Simulation summary

Crystal  Case  Method  Remark  Result
the reaction COOH* → CO* + OH* on Mo(111)  -  harmonic transition-state theory on RPBE//rev-vdW-DF2  -  log10 of the forward rate constant in s⁻¹ at 200 °C 11.9; log10 of the forward rate constant in s⁻¹ at 300 °C 12.2; log10 of the forward rate constant in s⁻¹ at 400 °C 12.4; log10(k_rev/s⁻¹) at 300 °C, per site at unit coverages 3.1
reaction Ru(PhEt)(chd)* → Ru(cyclo[CH2CHCHCHCHCH])(PhEt)* + H* on Ru(0001) precovered with 5.0 H per nm²  1.59 nm² cell, PhEt: ethylbenzene, chd: 1,3-cyclohexadiene  harmonic transition-state theory on rev-vdW-DF2  this method missed its lab check on clean surfaces' barriers; the search may have missed a lower arrangement of the layer; may be too fast, as any rise to the separated fragments isn't counted  log10 of the forward rate constant in s⁻¹ at 200 °C 1.5; log10 of the forward rate constant in s⁻¹ at 300 °C 3.5; log10 of the forward rate constant in s⁻¹ at 400 °C 4.9
decomposition of surface-bound H₂O to surface-bound OH and H on Rh(111) with 7.9 coadsorbed O atoms per nm²  slab cell with a surface area of 1.01 nm²  harmonic transition-state theory on optB88-vdW//rev-vdW-DF2  the same calculation in rev-vdW-DF2 missed its lab check on clean surfaces' barriers; the layer rearranges into a higher form than its reference, and a lower one may exist; the barrier may be too high, as the path starts above the reactants' lowest state; the search may have missed a lower arrangement of the layer  log10 of the forward rate constant in s⁻¹ at 200 °C -7.5; log10 of the forward rate constant in s⁻¹ at 300 °C -4.0; log10 of the forward rate constant in s⁻¹ at 400 °C -1.4; log10(k_rev/s⁻¹) at 300 °C, per site at unit coverages 5.1
the reaction (MeCp)* + O* → cyclo[C(CH2)CHCHCHCH]* + OH* on Ir(111)  -  harmonic transition-state theory on rev-vdW-DF2  this method missed its lab check on barriers; the barrier may be too low, as DFT didn't follow the whole path  log10 of the site-normalized forward rate constant in s⁻¹ at unit coverages, 200 °C 2.5; log10 of the site-normalized forward rate constant in s⁻¹ at unit coverages, 300 °C 4.3; log10 of the site-normalized forward rate constant in s⁻¹ at unit coverages, 400 °C 5.6; log10(k_rev/s⁻¹) at 300 °C, per site at unit coverages 2.1